First-principles data

Formula & System & Functional & Remark & Result \\
\hline
gas-phase reaction Ir(Me-amd)(CO)$_{2}$ + H$_{2}$O → IrH(Me-amd)(OH)(CO)$_{2}$ & Me-amd: N,N'-dimethylacetamidinate & ωB97X-D3(BJ) & - & molar reaction entropy Δ$_{r}$S at T = 298 K and p = 1 bar -161.2 J/(mol K); ZPE correction to ΔH$_{rxn}$ 6.1 kJ/mol \\
β-Si3N4(10-10) with 4.5 NH2 and 4.5 NH per nm² & etch step (*N)3Si(NH2) + HF(g) + HF(g) → (*N)3SiF + HF(g) + NH3(g) (HF replacing NH2, with a second HF as the proton's relay), 1.32 nm² cell & HSE06-D3(BJ)//r²SCAN+rVV10 with a ωB97M-V cluster correction & not checked against measurements & overall reaction energy (isolated reactants to isolated products) -1.06 eV; reaction energy before product desorption (relative to isolated reactants) -1.83 eV; ΔE$_{des}$ for removal of both gas-phase products 0.77 eV \\
hydroxylated (101) surface of α-cristobalite SiO$_{2}$, 4.9 OH nm⁻², all single silanols & reaction O-H* + SiMe3Cl + H2O → O-SiMe3* + HCl + H2O (first ligand exchange), 1.63 nm² surface cell & ωB97M-V//r²SCAN+rVV10 with a CCSD(T) cluster correction & r2SCAN+rVV10 missed its lab check on barriers & activation energy of the reverse step, largest rise from a minimum to a saddle 1.14 eV \\
a-InGaZnO$_{4}$ surface at a coverage of 6.9 OH/nm² & band of the Ga-O stretch of OH bonded to Ga (2 modes per cell) at the reacting site after the step O-GaMe2* + H2O → O-GaMe(OH)* + CH4 (earlier: GaMe3 binds at O-H and loses Me as CH4), cell area 1.2 nm² & rev-vdW-DF2 & such values missed their lab check in r2SCAN+rVV10; one small patch, and a learned potential made the glass; the product may have lower forms & intensity-weighted average harmonic wavenumber 596 cm-1 \\